Calculated properties

Q: What does PBE0@PBE give for a Li2NbBiO6(11-20) slab (R-3, no. 148) (7.9 Å slab)?
A: The ionisation energy is 8.8 eV.